We ran RPBE on r2SCAN+rVV10 geometries on one Fe atom on free-standing pristine monolayer 1T-ZrS2 (remark: the same calculation in r2SCAN+rVV10 missed its lab check) and found that its −ΔE_ads at the most stable site, relative to the free atom is 3.58 eV and its energy at the penetration transition state, referenced to the free atom is -0.97 eV.
When a vacancy of O in beta-Ga2O3 (space group C2/m) (on the O site with 3 Ga neighbours at a mean 1.91 Å, net spin 1 μB at charge +1 and 0 μB at charge 0, in a metastable form at charge 0) is calculated with DD-r2SCAN (remark: one charge is never the lowest (negative U); the host also self-traps holes; from an extrapolated curve; such barriers missed their lab check, and real ones can be far lower), the classical hole capture barrier at charge 0 from the configuration coordinate diagram is 0.96 eV.
We ran ωB97X-D3(BJ) on gaseous Rh(CO)(PF3)⁺ (singlet, cation of: carbonyl(trifluorophosphine)rhodium) and found that its Rh Hirshfeld charge is 0.49 e, its net Hirshfeld charge on coordinated CO is 0.14 e and its net Hirshfeld charge of the PF3 fragment is 0.36 e.
When gaseous Si(O)Me2 (name: dimethyloxosilicon) is calculated with ωB97M-V without VV10//ωB97X-D3(BJ) (remark: not checked against measurements), the mean static electronic polarisability is 7.95 Å^3.
We ran PBEsol on the polar Pca2₁ phase of Hf0.5Zr0.5O2 with 12.5 cat.% Ti (zero stress, single Hf14Zr14Ti4O64 SQS, homogeneous polarization switching via Pbcm, O ions crossing the cation planes) (remark: the same calculation in r2SCAN+rVV10 missed its lab check; real films switch at far lower fields) and found that its intrinsic coercive field for forward switching, from the steepest slope of the energy path is 14.0 MV/cm and its theoretical intrinsic coercivity from the steepest slope of the polarization-reversal path, backward is 14.0 MV/cm.
When an O vacancy in amorphous In-Zn oxide (In:Zn = 2:1) (mean over samples) is calculated with HSE06 (relaxed in HSE06) + transition-state theory with r2SCAN prefactors (remark: a learned potential made the glass; not checked against measurements), the log₁₀ D_eff (cm² s⁻¹) at 100 °C, accounting for trapping in charge state 0, with the Fermi level at the conduction-band minimum is -16.0, the log₁₀ D_eff (cm² s⁻¹) at 200 °C, accounting for trapping in charge state 0, with the Fermi level at the conduction-band minimum is -12.8, the log₁₀ D_eff (cm² s⁻¹) at 300 °C, accounting for trapping in charge state 0, with the Fermi level at the conduction-band minimum is -10.7 and the log₁₀ D_eff (cm² s⁻¹) at 400 °C, accounting for trapping in charge state 0, with the Fermi level at the conduction-band minimum is -9.2.
We ran r2SCAN on In2O3 (Ia-3) at a substitutional F doping level of 1.9×10²¹/cm³ (4.17% of O positions) (periodic neutral impurities, r2SCAN lattice of the undoped host, spin-orbit coupling neglected) (remark: the same calculation in HSE06 missed its lab check) and found that its band-filling shift of the absorption edge for as many electrons in the rigid bands of the dopant-free host is 1.716 eV, its electron effective mass from the plasma frequency (undoped host, rigid bands, same n) is 0.463 m_0 and its unscreened plasma frequency ħω_p (rigid-band model of the undoped host, same electron density) is 2.38 eV.
When the reaction Zr(CH3)* + F* + CH4(g) → Zr(CH3)2* + HF(g) at a top Zr atom (originally bonded to already come out onto the surface, 6.4 Å from its site, and has 6 F) on fluorinated monoclinic ZrO2(-111), with 18.0 F per nm² (in a rebuilt form of the surface, 1.33 nm² cell) is calculated with HSE06-D3(BJ)//r2SCAN+rVV10 (remark: not checked against measurements; includes a rearrangement of the surface; the surface has many rebuilt forms, and lower ones may exist; the surface is metastable, as it has a lower form), the ΔE_uptake of the ligand is 2.42 eV.
We ran rev-vdW-DF2 on AlH(N(CH3)3) adsorbed on Al/Rh-terminated RhAl(110) (remark: this method missed its lab check) and found that its formation energy taking Al(s), CH4(g), NH3(g) and H2(g) as the reference states is 0.28 eV.
We ran PBEsol on the band of the C-H stretch of CH3 bonded to Al and Si (one mode per cell) at the reacting site after the step SiMe3(NMe2) → SiMe3* + NMe2* on bare AlN(10-10) (cell area 0.9 nm²) (remark: not checked against measurements; the product may have lower forms; rough, from few k-points) and found that its IIR per cell (in-plane, x + y) is 2.0 km/mol.
We ran ωB97M-V//r2SCAN+rVV10 on the reaction O-H* + SiMe2(nOct)(NMe2) → O-SiMe2(nOct)* + HNMe2 (SiMe2(nOct)(NMe2) = (dimethylamino)dimethyl(octyl)silane) on amorphous Al2O3 with 7.2 OH per nm² (2.22 nm² cell) (remark: r2SCAN+rVV10 missed its lab check on barriers; a lower path may exist; crowded by its periodic images; one patch of a glass that a learned potential made; the slab has a lower form) and found that its activation barrier from the adsorbed state is 1.34 eV.
We ran ωB97X-D3(BJ) on gaseous Sn(SiMe3)Cl3⁻ (doublet, anion of: trichloro(trimethylsilyl)tin) and found that its distance between the tin and silicon atoms is 2.550 Å, its center–ligand internuclear distance R(Sn–Cl) is 2.524 Å, its narrowest Cl–Sn–Cl angle is 119 deg, its maximum Cl-Sn-Cl angle is 121 deg and its angle between the Sn–Cl and Sn–Si bonds is 94 deg.
We ran PBEsol on the band of the scissor of OH2 bonded to Zr (3 modes per cell) on hydroxylated (-111) surface of monoclinic ZrO2 with 2.3 terminal OH/nm², 2.3 bridging OH/nm² and 2.3 H2O/nm² (cell area 1.3 nm²) (remark: such values missed their lab check in r2SCAN+rVV10) and found that its harmonic vibrational frequency (intensity-weighted average) is 1604 cm-1.
We ran ωB97M-V//ωB97X-D3(BJ) on the gas-phase electron-impact dissociative ionization HfI4 + e⁻ → I⁺ + HfI3 + 2e⁻ (remark: not checked against measurements; includes a large, rough spin-orbit shift) and found that its thermodynamic energy threshold E_thr at 0 K is 13.90 eV.
When gaseous GeMe(OMe)3 (name: trimethoxy(methyl)germane) is calculated with ωB97M-V//ωB97X-D3(BJ) (remark: the ion is at best metastable), the weight of Ge-centered 4p orbitals in the relaxed anion's excess-electron orbital is 34 %, the weight of O-centered 2p orbitals in the relaxed anion's excess-electron orbital is 28 %, the weight of Ge-centered 4s orbitals in the relaxed anion's excess-electron orbital is 21 %, the weight of C-centered 2p orbitals in the relaxed anion's excess-electron orbital is 6 %, the weight of H-centered 1s orbitals in the relaxed anion's excess-electron orbital is 4 % and the r.m.s. radius of the attached electron's orbital in the geometry-optimised anion is 1.9 Å.
When the point defect H_i in α-silicon nitride is calculated with HSE06, the shortest H–N bond length, q = +1 is 1.03 Å and the shortest H–Si bond length, q = -1 is 1.56 Å.